Calculated properties

| Formula | Case | Method | Remark | Result |
|---|---|---|---|---|
| Si–Cl cleavage step in the wet etching of SiO₂ containing residual Cl by aqueous OH⁻ (cluster model Si(OSiH₃)₂(OH)-Cl) | adduct-free direct pathway, 1 M etchant, 3 added explicit waters | ωB97M-V/C-PCM//B3LYP-D4 | this method missed its lab check | effective activation Gibbs energy at 25 °C (maximum rise above the lowest preceding minimum, reactants included) 42.7 kJ/mol; log10 of the Eyring rate constant per bond (s⁻¹) at 25 °C and 1 M etchant 5.3 |
| AlN(0001), with NH2 on three in four of the top Al atoms and NH3 on the rest | reaction Mo(PhEt)2 → Mo(PhEt)* + PhEt (Mo(PhEt)2 = bis(ethylbenzene)molybdenum), 1.00 nm² cell | optB88-vdW//r2SCAN+rVV10 | r2SCAN+rVV10 missed its lab check on barriers; a lower path may exist; from a constrained structure, not a true saddle; the polar slab has an unscreened field | activation barrier from the adsorbed state 1.44 eV |